{"formula": "clean (0001) surface of ruthenium", "case": "reaction Ru(EtCp)2 → C14H17Ru* + H* (by C-H scission; Ru(EtCp)2 = bis(ethylcyclopentadienyl)ruthenium) at a full inhibitor layer of (dimethylamino)trimethylsilane (bound by SiMe3(NMe2) → SiC5H14N* + ½ H2; 1.9 per nm²), less one molecule per cell,, surface cell area 1.57 nm²", "xc": "r²SCAN+rVV10", "remark": "not checked against measurements; an unconfirmed saddle", "transition-state energy relative to the separated reactants [eV]": -1.06, "ΔETS = ETS(with inhibitor) − ETS(without inhibitor), best site on each surface [eV]": 1.23}
{"formula": "hydrogenated amorphous silicon carbonitride (SiCN:H) with 21% H (modelled as Si46N32C26H28)", "case": "reaction Si-C + HF → Si-F + H-C of one molecule with one Si-C bond, at one 1.96 Å bond picked for a low transition state, with the attacked Si bonded to 1 N and 3 C, and the leaving C to 4 Si at angles of 85°, 110° and 132° to the bond", "xc": "PBE0-D3(BJ) on r²SCAN+rVV10 geometries", "remark": "barely checked against measurements; the glass is a bond-switching model; this glass's gap and easiest reactions may be those of defects; probably about 0.2 eV too low, to judge by coupled cluster on molecules", "barrier height ΔE‡ relative to the infinitely separated molecule and glass [eV]": 0.34, "activation barrier ΔE‡ referenced to the molecule's most stable precursor state at the bond [eV]": 0.99}
{"formula": "non-crystalline Al₂O₃ with 7.2 surface OH groups per square nanometer", "case": "reaction O-H* + MoO2Cl2 → O-MoO2Cl* + HCl at a full inhibitor layer of methanesulfonic acid (bound by MeSO3H + OH* → CH3SO3* + H2O; 3.6 per nm²), surface cell area 1.11 nm²", "xc": "r²SCAN+rVV10", "remark": "not checked against measurements; one patch of a glass that a learned potential made; the slab has a lower form", "transition-state energy relative to the separated reactants [eV]": 1.01, "reaction barrier from the adsorbed state [eV]": 1.95, "energy of the adsorbed products relative to the separated reactants [eV]": 0.16, "ΔE, separated reactants → separated products [eV]": 0.39}
{"formula": "SiOCH model surface of methylated a-SiO₂ (2.8 Si-CH₃/nm², 1.4 OH/nm²)", "case": "reaction O-H* + Ru(EtCp)2 → O-Ru(EtCp)* + EtCpH (Ru(EtCp)2 = bis(ethylcyclopentadienyl)ruthenium) at a full inhibitor layer of butyltrihydroxysilane (bound by Si(nBu)(OH)3 → SiC4H11O3* + H*; 2.8 per nm²), surface cell area 1.45 nm²", "xc": "rev-vdW-DF2//r²SCAN+rVV10", "remark": "not checked against measurements; a higher saddle may lie on the way; a lower path may exist; one patch of a glass that a learned potential made; the slab may have a lower form", "transition-state energy relative to the separated reactants [eV]": 3.57, "reaction barrier from the adsorbed state [eV]": 4.33, "ΔETS = ETS(with inhibitor) − ETS(without inhibitor), best site on each surface [eV]": 2.37}
{"formula": "AlN(0001), with NH2 on three in four of the top Al atoms and NH3 on the rest", "case": "reaction NH2* + butanal → N=C4H8* + H2O, 1.00 nm² cell", "xc": "optB88-vdW//r²SCAN+rVV10", "remark": "r2SCAN+rVV10 missed its lab check on barriers; a higher saddle may lie on the way; a lower path may exist; other bonds change too; the polar slab has an unscreened field", "transition-state energy relative to the separated reactants [eV]": 1.59}
{"formula": "non-crystalline HfO₂ with 6.7 surface OH groups per square nanometer", "case": "reaction O-H* + HfCp(NMe2)3 → O-Hf(C5H5)(NMe2)2* + HNMe2 (HfCp(NMe2)3 = (cyclopentadienyl)tris(dimethylamido)hafnium) at a full inhibitor layer of butanoic acid (bound by nPrCOOH + OH* → C4H7O2* + H2O; 5.0 per nm²), less one molecule per cell,, surface cell area 1.19 nm²", "xc": "HSE06-D3(BJ)//r²SCAN+rVV10", "remark": "not checked against measurements; a surface atom is drawn up, over an unknown barrier; an unconfirmed saddle; one patch of a glass that a learned potential made", "transition-state energy relative to the separated reactants [eV]": 1.01, "reaction barrier from the adsorbed state [eV]": 1.98, "ΔETS = ETS(with inhibitor) − ETS(without inhibitor), best site on each surface [eV]": 2.76}
{"formula": "amorphous Si3N4 with 4.3 NH2 and 4.3 NH per nm²", "case": "reaction Mo(CO)6 → Mo(CO)5* + CO at a full inhibitor layer of butyltrihydroxysilane (bound by Si(nBu)(OH)3 + NH2* → SiC4H11O3* + NH3; 3.4 per nm²), 1.16 nm² cell", "xc": "HSE06-D3(BJ)//r²SCAN+rVV10", "remark": "not checked against measurements; from a constrained structure, not a true saddle; its edge-sharing tetrahedra may be unusually reactive; one patch of a glass that a learned potential made; the slab has a lower form", "transition-state energy relative to the separated reactants [eV]": 3.94, "reaction barrier from the adsorbed state [eV]": 4.48, "ΔETS = ETS(with inhibitor) − ETS(without inhibitor), best site on each surface [eV]": 3.46}
{"formula": "a-Al₂SiO₅", "case": "reaction Si-O + H2O → Si-OH + H-O of one molecule with one Si-O bond, site-averaged over 3 representative bonds", "xc": "r²SCAN+rVV10", "remark": "barely checked against measurements; a learned potential made the glass; probably about 0.2 eV too low, to judge by coupled cluster on molecules; the search is unsure in glasses with a metal; at some sites the attacked bond doesn't fully break; at some sites a higher saddle may lie on the way", "barrier height ΔE‡ relative to the infinitely separated molecule and glass [eV]": 1.32}
{"formula": "pristine TiN(100)", "case": "reaction Mo(cht)(CO)3 → C10H7MoO3* + H* (by C-H scission, on the surface's metal atoms; Mo(cht)(CO)3 = tricarbonyl(cycloheptatriene)molybdenum) at a full inhibitor layer of butanal (bound by butanal → C4H7O* + ½ H2; 5.6 per nm²), surface cell area 1.78 nm²", "xc": "rev-vdW-DF2//r²SCAN+rVV10", "remark": "not checked against measurements; a higher saddle may lie on the way", "transition-state energy relative to the separated reactants [eV]": 3.62, "ΔETS = ETS(with inhibitor) − ETS(without inhibitor), best site on each surface [eV]": 3.79}
{"formula": "clean (110) surface of tungsten", "case": "reaction MoO2Cl2 → MoO2Cl* + Cl* at a full inhibitor layer of (dimethylamino)trimethylsilane (bound by SiMe3(NMe2) → SiC5H14N* + ½ H2; 2.0 per nm²), surface cell area 1.48 nm²", "xc": "r²SCAN+rVV10", "remark": "not checked against measurements", "transition-state energy relative to the separated reactants [eV]": -4.30, "energy of the adsorbed products relative to the separated reactants [eV]": -4.48}
{"formula": "stepped 4H-SiC(0001̄) surface with bilayer steps, H-terminated except at the reaction site", "case": "reaction SiHCl3(g) → SiHCl2* + Cl* (dissociative adsorption) at two neighbouring atoms of a step's edge (bare Si and bare Si), 2.62 nm² supercell", "xc": "r²SCAN+rVV10", "remark": "this method missed its lab check on barriers; a lower path may exist; a spin crossing wasn't calculated; a structure isn't fully relaxed; its electronic state is in doubt", "transition-state energy relative to the separated reactants [eV]": -0.07}
{"formula": "disordered RuO2 layer on Ru(0001), with 3.8 OH per nm² (a model of ruthenium's native oxide)", "case": "reaction O-[C3H9Si]* + Ru(EtCp)2 → O-Ru(EtCp)* + [C3H9Si]EtCp (Ru(EtCp)2 = bis(ethylcyclopentadienyl)ruthenium) at a full inhibitor layer of (dimethylamino)trimethylsilane (bound by SiMe3(NMe2) + H* → SiC3H9* + C2H7N; 2.5 per nm²), less one molecule per cell,, 1.57 nm² cell", "xc": "r²SCAN+rVV10", "remark": "not checked against measurements; a structure isn't fully relaxed; from a constrained structure, not a true saddle; one patch of a glass that a learned potential made; other bonds change too", "transition-state energy relative to the separated reactants [eV]": 2.85, "reaction barrier from the adsorbed state [eV]": 3.76}
{"formula": "amorphous Si2N2O", "case": "reaction Si-N + H2O → Si-OH + H-N of one molecule with one Si-N bond, at one 1.75 Å bond picked as typical, with the attacked Si bonded to 4 N, and the leaving N to 3 Si at angles of 90° and 151° to the bond", "xc": "r²SCAN on r²SCAN+rVV10 geometries", "remark": "barely checked against measurements; a learned potential made the glass; probably about 0.2 eV too low, to judge by coupled cluster on molecules", "barrier height ΔE‡ relative to the infinitely separated molecule and glass [eV]": 2.61}
{"formula": "borophosphosilicate glass (Si₂₈B₆P₄O₇₅, B:P:Si = 3:2:14)", "case": "reaction P=O + NH3 → P(NH2)-OH of one molecule with one P=O bond, at one representative 1.45 Å bond, attacked P with P–O bond lengths of 1.45, 1.56, 1.57 and 1.58 Å, double-bonded O bound to 1 P", "xc": "rev-vdW-DF2 on r²SCAN+rVV10 geometries", "remark": "barely checked against measurements; the glass is a bond-switching model; probably about 0.2 eV too low, to judge by coupled cluster on molecules", "barrier height ΔE‡ relative to the infinitely separated molecule and glass [eV]": 1.31, "activation barrier ΔE‡ referenced to the molecule's most stable precursor state at the bond [eV]": 1.65}
{"formula": "amorphous SiOCN with 11% H (modelled as Si40O40N18C10H14)", "case": "reaction Si-N + H2O → Si-OH + H-N of one molecule with one Si-N bond, at one 1.68 Å bond picked for a low transition state, with the attacked Si bonded to 3 O and 1 N, and the leaving N to 1 H and 2 Si at angles of 118° and 125° to the bond", "xc": "r²SCAN+rVV10", "remark": "barely checked against measurements; the glass is a bond-switching model; probably about 0.2 eV too low, to judge by coupled cluster on molecules; the attacked bond doesn't fully break", "barrier height ΔE‡ relative to the infinitely separated molecule and glass [eV]": 0.11, "activation barrier ΔE‡ referenced to the molecule's most stable precursor state at the bond [eV]": 0.78}
{"formula": "hydroxylated monoclinic ZrO2(-111), with 4.5 bridging OH per nm²", "case": "reaction O-H* + Si(nPr)(OMe)3 → O-Si(nPr)(OMe)2* + MeOH (Si(nPr)(OMe)3 = trimethoxy(propyl)silane), 1.33 nm² cell", "xc": "optB88-vdW//r²SCAN+rVV10", "remark": "r2SCAN+rVV10 missed its lab check on barriers", "transition-state energy relative to the separated reactants [eV]": -1.62}
{"formula": "bare Cu(111)", "case": "reaction [C4H9O3P]H* + Hf(OtBu)4 → [C4H9O3P]Hf(OtBu)3* + tBuOH (Hf(OtBu)4 = tetrakis(tert-butoxo)hafnium) at a full inhibitor layer of butylphosphonic acid (bound by BuPO3H2 → PC4H10O3* + ½ H2; 5.4 per nm²), less one molecule per cell,, 1.48 nm² cell", "xc": "optB88-vdW//r²SCAN+rVV10", "remark": "not checked against measurements; a higher saddle may lie on the way; an unconfirmed saddle; the reference layer relaxed to a lower form", "transition-state energy relative to the separated reactants [eV]": 1.76, "reaction barrier from the adsorbed state [eV]": 2.88}
{"formula": "clean TiSi₂(001) with the C54 structure", "case": "reaction Ru(tmm)(CO)3 → Ru(tmm)(CO)2* + CO* (Ru(tmm)(CO)3 = tricarbonyl(trimethylenemethane)ruthenium) at a full inhibitor layer of aniline (bound by aniline → C6H6N* + H*; 4.5 per nm²), less one molecule per cell,, surface cell area 1.57 nm²", "xc": "r²SCAN+rVV10", "remark": "not checked against measurements; a spectator ligand has slipped on or left its metal; from a constrained structure, not a true saddle; other bonds change too; the inhibitors move aside, over an unknown barrier; the slab has a lower form; the top may be a constrained point on the way into the layer", "transition-state energy relative to the separated reactants [eV]": 0.58, "reaction barrier from the adsorbed state [eV]": 1.21, "ΔETS = ETS(with inhibitor) − ETS(without inhibitor), best site on each surface [eV]": 2.97}
{"formula": "amorphous SiBCN with 8% H (modelled as Si28B24N54C8H10)", "case": "reaction B-N + NH3 → B-NH2 + H-N of one molecule with one B-N bond, at one 1.44 Å bond picked as typical, with the attacked B bonded to 2 N and 1 C, and the leaving N to 2 B and 1 Si at angles of 98° and 129° to the bond", "xc": "rev-vdW-DF2 on r²SCAN+rVV10 geometries", "remark": "barely checked against measurements; the glass is a bond-switching model; this glass's gap and easiest reactions may be those of defects; probably about 0.2 eV too low, to judge by coupled cluster on molecules; the attacked bond doesn't fully break", "barrier height ΔE‡ relative to the infinitely separated molecule and glass [eV]": 0.94, "activation barrier ΔE‡ referenced to the molecule's most stable precursor state at the bond [eV]": 1.18}
{"formula": "bare Mo(110)", "case": "reaction Mo(PhEt)2 → C16H19Mo* + H* (by C-H scission; Mo(PhEt)2 = bis(ethylbenzene)molybdenum) at a full inhibitor layer of acetylacetone (enol) (bound by Hacac → C5H7O2* + ½ H2; 3.3 per nm²), less one molecule per cell,, 1.54 nm² cell", "xc": "r²SCAN+rVV10", "remark": "not checked against measurements", "transition-state energy relative to the separated reactants [eV]": 0.01, "reaction barrier from the adsorbed state [eV]": 0.95, "ΔETS = ETS(with inhibitor) − ETS(without inhibitor), best site on each surface [eV]": 3.54, "energy of the adsorbed products relative to the separated reactants [eV]": -1.31}
{"formula": "amorphous TiO2 with 4.1 OH per nm²", "case": "reaction O-H* + Ru(EtCp)2 → O-Ru(EtCp)* + EtCpH (Ru(EtCp)2 = bis(ethylcyclopentadienyl)ruthenium) at a full inhibitor layer of pyridine (bound by pyridine + H* → C5H6N*; 1.4 per nm²), less one molecule per cell,, 1.46 nm² cell", "xc": "HSE06-D3(BJ)//r²SCAN+rVV10", "remark": "not checked against measurements; one patch of a glass that a learned potential made", "transition-state energy relative to the separated reactants [eV]": 0.90, "reaction barrier from the adsorbed state [eV]": 2.03, "ΔETS = ETS(with inhibitor) − ETS(without inhibitor), best site on each surface [eV]": 0.56, "energy of the adsorbed products relative to the separated reactants [eV]": 0.19, "ΔE, separated reactants → separated products [eV]": 1.15}
{"formula": "H-terminated Si(111) with one H per top-layer Si atom", "case": "etch step (*Si)SiCl3 + Cl(g) → *Si• + SiCl4(g) (Cl• breaking the last Si-Si back bond), 1.15 nm² supercell", "xc": "rev-vdW-DF2//r²SCAN+rVV10", "remark": "r2SCAN+rVV10 missed its lab check on barriers; a barrierless path may exist; a lower path may exist; semilocal DFT tends to lower or remove radicals' barriers; the saddle covers only part of the step; the saddle may be that of another motion; without the halogen atom's spin-orbit coupling", "transition-state energy relative to the separated reactants [eV]": -0.45}
{"formula": "amorphous Si₃₆N₂₂C₂₈H₅₄ (SiCN:H, [H] = 39 at.%)", "case": "reaction Si-N + H2S → Si-SH + H-N of one molecule with one Si-N bond, one representative bond, length 1.75 Å, reacting Si center with 1 N and 3 C neighbors, departing N with 3 Si at 119° and 143° relative to the bond", "xc": "PBE0-D3(BJ) on r²SCAN+rVV10 geometries", "remark": "barely checked against measurements; the glass is a bond-switching model; probably about 0.2 eV too low, to judge by coupled cluster on molecules", "barrier height ΔE‡ relative to the infinitely separated molecule and glass [eV]": 1.85, "activation barrier ΔE‡ referenced to the molecule's most stable precursor state at the bond [eV]": 2.16}
{"formula": "amorphous MoO3 with 4.1 OH per nm² (a model of molybdenum's native oxide)", "case": "reaction SiMe2(NMe2)2 → SiMe2(NMe2)* + NMe2* (SiMe2(NMe2)2 = bis(dimethylamino)dimethylsilane), 1.46 nm² cell", "xc": "rev-vdW-DF2//r²SCAN+rVV10", "remark": "r2SCAN+rVV10 missed its lab check on barriers; a structure isn't fully relaxed; one patch of a glass that a learned potential made", "transition-state energy relative to the separated reactants [eV]": 0.01}